Sr3MnN3 (space group Cmcm), Pt substituting for Mn, 1 in 4 by PBEsol+DMFT => largest long-lived d-shell local moment in the paramagnetic state 1.934 μB, highest instantaneous on-site magnetic moment of the d electrons 2.389 μB
trigonal intermetallic IrCo3Ni2 (space group P3m1), (11-20) face, 3.8 Å thick by PBEsol+DMFT => largest long-lived d-shell local moment in the paramagnetic state 1.532 μB, highest instantaneous on-site magnetic moment of the d electrons 1.853 μB, mass enhancement factor 3.970
cubic intermetallic NiAlSn (space group F-43m) by PBEsol+DMFT => largest long-lived d-shell local moment in the paramagnetic state 0.022 μB, highest instantaneous on-site magnetic moment of the d electrons 0.938 μB
cubic Fe3Si (iron silicide) (space group Fm-3m) by PBEsol+DMFT => largest long-lived d-shell local moment in the paramagnetic state 2.302 μB, highest instantaneous on-site magnetic moment of the d electrons 2.578 μB
tetragonal Y2RuF2 (yttrium ruthenium fluoride) (space group I4/mmm) by PBEsol+DMFT => largest long-lived d-shell local moment in the paramagnetic state 0.044 μB, highest instantaneous on-site magnetic moment of the d electrons 1.382 μB, mass enhancement factor 1.027
tetragonal intermetallic Sc5Ru4In (space group P4/mmm), (1 0 1) face, 9.4 Å thick by PBEsol+DMFT => largest long-lived d-shell local moment in the paramagnetic state 0.238 μB, highest instantaneous on-site magnetic moment of the d electrons 1.479 μB, mass enhancement factor 1.111
orthorhombic MgNi6AsP3 (space group Amm2) by PBEsol+DMFT => largest long-lived d-shell local moment in the paramagnetic state 0.057 μB, highest instantaneous on-site magnetic moment of the d electrons 1.010 μB, mass enhancement factor 1.237
VZrCN (space group R-3m), Mn substituting for V, 1 in 8 by PBEsol+DMFT => largest long-lived d-shell local moment in the paramagnetic state 0.629 μB, highest instantaneous on-site magnetic moment of the d electrons 1.941 μB